DFT results

- neutral Y–O bond hydrolysis in Y(OH)F(H₂O)–OY(OH)₂(H₂O) (Y₂O₃ cluster model) in water, extra explicit H2O: 3, medium: pure water, reaction: hydrolysis: r2SCAN-D4/SMD//B3LYP-D4 (remark: this method missed its lab check; includes the metal's uptake of water; the metal may hold too few waters; forms with a further bridge, which can be much lower, were left out) Gibbs free energy of the reactant complex relative to the separated reactants at 25 °C -78.2 kJ/mol, ΔG‡ (Y–O cleavage, 25 °C, vs. separated reactants) -39.8 kJ/mol, Gibbs free energy of the product complex relative to the separated reactants at 25 °C -56.2 kJ/mol
- aqueous Ga-O scission with F⁻ as the etching species (Ga(OH)₂(H₂O)-OGa(OH)₂(H₂O) cluster for Ga₂O₃), 3 additional explicit water molecules, 1 M etchant, pathway in which the metal first binds the incoming group: ωB97M-V/SMD//B3LYP-D4 (remark: this method missed its lab check; includes the metal's uptake of water; the metal may hold too few waters; forms with a further bridge, which can be much lower, were left out) Gibbs free energy of the reactant complex relative to the separated reactants at 25 °C 0.7 kJ/mol, G(TS1) − G(separated reactants) for Ga–F formation at 25 °C 28.6 kJ/mol, G(intermediate) − G(separated reactants) at 25 °C (bond intact, new non-aqua ligand on the metal) -14.8 kJ/mol, Gibbs free energy of TS2 (Ga–O bond cleavage) relative to the separated reactants at 25 °C 9.8 kJ/mol, Gibbs free energy of the product complex relative to the separated reactants at 25 °C -1.6 kJ/mol
- the aqueous cleavage of the Si-Si bond of Si(OH)3-SiH3 (a cluster model of silicon) by OH⁻, no further explicit waters, etchant at 1 mol/L, associative path: LC-ωPBE-D3(BJ)/SMD//B3LYP-D4 (remark: this method missed its lab check; with so few waters the separated reactants lie too high, so the etchant seems too reactive) Gibbs free energy of the reactant complex relative to the separated reactants at 25 °C -53.1 kJ/mol, G(TS1) − G(separated reactants) for Si–O formation at 25 °C 3.2 kJ/mol, G(first intermediate, adduct) − G(separated reactants) at 25 °C -32.9 kJ/mol, Gibbs free energy of the second intermediate (bond cleaved, new group on the central atom) relative to the separated reactants at 25 °C -60.4 kJ/mol, G(TS3, H transfer) − G(isolated reactants) at 25 °C -54.6 kJ/mol, Gibbs free energy of the product complex relative to the separated reactants at 25 °C -135.7 kJ/mol
- cleavage of the Si–O bond of Si(CH₃)(OH)₂–OSiH₃, a molecular model of a low-κ organosilicate dielectric, by a pair of HF molecules in water, extra explicit H2O: 3, etchant: 1 mol/L, preassociated, mechanism: associative: ωB97M-V/SMD//B3LYP-D4 (remark: this method missed its lab check) Gibbs free energy of the reactant complex relative to the separated reactants at 25 °C 27.9 kJ/mol, G(TS1) − G(separated reactants) for Si–F formation at 25 °C 68.1 kJ/mol, G(first intermediate, adduct) − G(separated reactants) at 25 °C 54.4 kJ/mol, Gibbs free energy of TS2 (3 H transfers) relative to the separated reactants at 25 °C 62.1 kJ/mol, free energy of intermediate 2 (an adduct) with respect to the isolated reactants at 25 °C 46.0 kJ/mol, Gibbs free energy of the product complex relative to the separated reactants at 25 °C 12.3 kJ/mol
- the aqueous cleavage of the Si-O bond of Si(OSiH3)2(OH)-OSiH3 (a cluster model of SiO2) by H2F3⁻, 3 further explicit waters, etchant at 1 mol/L, associative path: r2SCAN-D4/SMD//B3LYP-D4 (remark: this method missed its lab check) Gibbs free energy of the reactant complex relative to the separated reactants at 25 °C 15.1 kJ/mol, Gibbs free energy of the first transition state (Si-F bond formation and 2 H transfers) relative to the separated reactants at 25 °C 39.9 kJ/mol, G(first intermediate, adduct) − G(separated reactants) at 25 °C 25.8 kJ/mol, G_rel of the 2nd TS (H transfer, 25 °C, reference: reactants at infinite separation) 27.7 kJ/mol, free energy of intermediate 2 (an adduct) with respect to the isolated reactants at 25 °C 28.3 kJ/mol, free energy of the third transition state (Si-O bond breaking) with respect to the isolated reactants at 25 °C 36.1 kJ/mol
- reaction of HF₂⁻ with Ge(GeH₃)(OH)₂-H (a germanium cluster model) in water that breaks the Ge–H bond, 3 additional explicit H₂O, etchant at 1 mol L⁻¹, associative reaction path: PBE0-D3(BJ)/SMD//B3LYP-D4 (remark: this method missed its lab check) Gibbs free energy of the reactant complex relative to the separated reactants at 25 °C 18.6 kJ/mol, G(TS1) − G(separated reactants) for Ge–F formation at 25 °C 52.1 kJ/mol, relative Gibbs energy of the intermediate adduct (25 °C, separated reactants taken as zero) 48.2 kJ/mol, ΔG_TS2 (Ge-H breaking + H transfer, T = 25 °C, relative to the free reactants) 109.8 kJ/mol, Gibbs free energy of the product complex relative to the separated reactants at 25 °C 2.7 kJ/mol
- H₃O⁺-mediated In–O bond hydrolysis in InF₂(H₂O)–OIn(OH)₂(H₂O) (In₂O₃ cluster model) in aqueous solution, hydrolysis reaction, 3 additional explicit waters, etchant concentration 1 mol/L: ωB97M-V/SMD//B3LYP-D4 (remark: this method missed its lab check; includes the metal's uptake of water; the metal may hold too few waters; forms with a further bridge, which can be much lower, were left out) Gibbs free energy of the reactant complex relative to the separated reactants at 25 °C -96.5 kJ/mol, ΔG‡ (In–O cleavage, 25 °C, vs. separated reactants) -43.2 kJ/mol, Gibbs free energy of the product complex relative to the separated reactants at 25 °C -56.5 kJ/mol
- aqueous Si(NH₂)₃-N(CH₃)₂ + HF₂⁻ reaction (Si–N cleavage, SiCN cluster model), 3 additional explicit H₂O, etchant at 1 mol L⁻¹, associative reaction path: PBE0-D3(BJ)/SMD//B3LYP-D4 (remark: this method missed its lab check) Gibbs free energy of the reactant complex relative to the separated reactants at 25 °C 5.3 kJ/mol, G(TS1) − G(separated reactants) for Si–F formation at 25 °C 31.0 kJ/mol, relative Gibbs energy of the intermediate adduct (25 °C, separated reactants taken as zero) -19.8 kJ/mol, Gibbs free energy of TS2 (Si–N bond cleavage) relative to the separated reactants at 25 °C -8.8 kJ/mol, Gibbs free energy of the product complex relative to the separated reactants at 25 °C -38.0 kJ/mol
- aqueous cleavage of the Si-Si bond of Si(AsH2)(SiH3)(OH)-SiH3 (a cluster model of silicon with arsenic) by HF, 3 additional explicit H₂O, etchant at 1 mol L⁻¹, associative reaction path: LC-ωPBE-D3(BJ)/SMD//B3LYP-D4 (remark: this method missed its lab check) Gibbs free energy of the reactant complex relative to the separated reactants at 25 °C 16.1 kJ/mol, Gibbs free energy of the first transition state (Si-F bond formation and 2 H transfers) relative to the separated reactants at 25 °C 58.6 kJ/mol, relative Gibbs energy of the intermediate adduct (25 °C, separated reactants taken as zero) 51.5 kJ/mol, ΔG(25 °C) for separated reactants → TS2 (2 H transfers accompanying Si–Si cleavage) 111.7 kJ/mol, Gibbs free energy of the product complex relative to the separated reactants at 25 °C -74.7 kJ/mol
- breaking of the Si-N bond of the SiN_x model cluster SiF₃-NHSi(OH)₃ by the HF/H₃O⁺ pair in water, extra explicit H2O: 3, etchant: 1 mol/L, preassociated, mechanism: associative: ωB97M-V/C-PCM//B3LYP-D4 (remark: this method missed its lab check) Gibbs free energy of the reactant complex relative to the separated reactants at 25 °C 30.4 kJ/mol, Gibbs energy of activation for TS1 measured from the separated reactants (Si-F formation and H transfer, 25 °C) 44.6 kJ/mol, G(first intermediate, adduct) − G(separated reactants) at 25 °C 37.6 kJ/mol, G_rel of the 2nd TS (H transfer, 25 °C, reference: reactants at infinite separation) 45.6 kJ/mol, free energy of intermediate 2 (an adduct) with respect to the isolated reactants at 25 °C -16.0 kJ/mol, G(TS3) − ΣG(isolated reactants) for Si–O bond making with H transfer at 25 °C -0.8 kJ/mol
- the aqueous cleavage of the Si-Si bond of SiH2(OH)-SiH2SiH3 (a cluster model of silicon) by OH⁻, 3 further explicit waters, etchant at 1 mol/L, associative path: LC-ωPBE-D3(BJ)/SMD//B3LYP-D4 (remark: this method missed its lab check) Gibbs free energy of the reactant complex relative to the separated reactants at 25 °C -11.3 kJ/mol, G(TS1) − G(separated reactants) for Si–O formation at 25 °C 38.8 kJ/mol, G(first intermediate, adduct) − G(separated reactants) at 25 °C 18.0 kJ/mol, Gibbs free energy of the second intermediate (bond cleaved, new group on the central atom) relative to the separated reactants at 25 °C 2.3 kJ/mol, G(TS3, H transfer) − G(isolated reactants) at 25 °C 7.4 kJ/mol, Gibbs free energy of the product complex relative to the separated reactants at 25 °C -91.1 kJ/mol
- aqueous cleavage of the Si-O bond of SiF2-O in the ring SiF2O(SiH2O)4 (a cluster model of SiO2) by water (helped by H3PO4), 3 additional explicit H₂O, etchant at 1 mol L⁻¹, associative reaction path: ωB97M-V/C-PCM//B3LYP-D4 (remark: this method missed its lab check) Gibbs free energy of the reactant complex relative to the separated reactants at 25 °C 33.3 kJ/mol, Gibbs energy of activation for TS1 measured from the separated reactants (Si-O formation and H transfer, 25 °C) 68.3 kJ/mol, G(first intermediate, adduct) − G(separated reactants) at 25 °C 60.7 kJ/mol, free energy of intermediate 2 (an adduct) with respect to the isolated reactants at 25 °C 48.1 kJ/mol, free energy of the third transition state (Si-O bond breaking) with respect to the isolated reactants at 25 °C 70.3 kJ/mol, Gibbs free energy of the product complex relative to the separated reactants at 25 °C 28.2 kJ/mol